{"formula": "W", "sg": "Pm-3n", "case": "Cr migration by the vacancy mechanism, on W's site, paired with a vacancy of W", "xc": "r²SCAN", "net Bader charge of the Cr atom in the transition state [e]": 0.39, "μ(Cr) at the transition state [μB]": 0, "relaxation volume at the saddle point [Å³]": -10.2, "closest Cr-W contact in the saddle-point configuration [Å]": 2.43}